Simulation summary

Calculations on Sn₄InNi₂Au [P3̄m1, No. 164] (+0.5% biaxial strain in the (11-20) plane) with HSE12 yield a near-Fermi-level density of states (DOS, window half-width ≈ 0.2 eV) of 0.336 states/eV per atom, a strain energy per atom of 0.564 meV/atom and an avg. in-plane stress (+ = tension) of 0.850 GPa.
Calculations on L12 Pt3Sn [Pm-3m] (+5.4% shear strain between [110] and [001]) with HSE06 yield a near-Fermi-level density of states (DOS, window half-width ≈ 0.2 eV) of 0.224 states/eV per atom, a mean Fermi speed of 3.767 10⁵ m/s, a strain energy per atom of 13.58 meV/atom and a τ_shear of 4.859 GPa.
With HSE06, we obtain for Ni3InSnS2 [R-3m] a near-Fermi-level density of states (DOS, window half-width ≈ 0.2 eV) of 0.299 states/eV per atom.
Calculations on AgCu₇ [Fm3̄m, No. 225] with LDA yield a near-Fermi-level density of states (DOS, window half-width ≈ 0.2 eV) of 0.300 states/eV per atom, an arithmetic mean of the Voigt and Reuss shear moduli of 69.16 GPa, a VRH-averaged elastic modulus E of 184.9 GPa, a C11 of 233.9 GPa, a C12 of 165.9 GPa and a C44 of 110.8 GPa.
Calculations on cubic perovskite PbBaO₃ with LDA yield a near-Fermi-level density of states (DOS, window half-width ≈ 0.2 eV) of 0.389 states/eV per atom.
With PBEsol, we obtain for ordered W₀.₈Mo₀.₂N [P6̄m2, No. 187] (-1.5% biaxial strain in the (11-20) plane) a near-Fermi-level density of states (DOS, window half-width ≈ 0.2 eV) of 0.516 states/eV per atom, a strain energy per atom of 11.82 meV/atom and an avg. in-plane stress (+ = tension) of -12.58 GPa.
With LDA (VWN), we obtain for L21 GaFe₂Ti a near-Fermi-level density of states (DOS, window half-width ≈ 0.2 eV) of 0.946 states/eV per atom, a mean Fermi speed of 1.796 10⁵ m/s, a spin polarisation in the vicinity of the Fermi level of -79.27 % and a maximum local spin moment of 0.601 μ_B.
With r2SCAN, we obtain for FeHf₂Si₂ [C2/m, No. 12] a near-Fermi-level density of states (DOS, window half-width ≈ 0.2 eV) of 0.436 states/eV per atom.
With LDA, we obtain for W₄Al [I4/m, No. 87] a near-Fermi-level density of states (DOS, window half-width ≈ 0.2 eV) of 0.495 states/eV per atom.
With PBEsol, we obtain for Ti₂ZrN₃ [I4/mmm, No. 139] (-1.5% uniaxial strain along [110]) a near-Fermi-level density of states (DOS, window half-width ≈ 0.2 eV) of 0.381 states/eV per atom, a strain energy per atom of 4.016 meV/atom and a uniaxial stress σ (positive in tension) of -8.668 GPa.
Calculations on GaTi₄SiC₂ [P6̄m2, No. 187] (on the lattice of Ti4CdSiC2) with MS-PBEl yield a near-Fermi-level density of states (DOS, window half-width ≈ 0.2 eV) of 0.384 states/eV per atom.
With PBEsol, we obtain for Sn₂Ag₃Sb [P4/mmm, No. 123] a near-Fermi-level density of states (DOS, window half-width ≈ 0.2 eV) of 0.374 states/eV per atom.